## a-InGaZnO4 (cooling rate 3 K/ps), Ga atom (bonded to 4 O; 2.94 Å from the defect) at an O vacancy (charge +2; the missing O was bonded to 2 In and 1 Zn; nearest metals In at 2.2 Å, Zn at 2.5 Å, Ga at 2.9 Å, In at 3.4 Å and Zn at 3.5 Å)
LAK on r2SCAN geometries results
remark: such values missed their lab check; a learned potential made the glass
quadrupole coupling C_Q of ⁷¹Ga: -14.4 MHz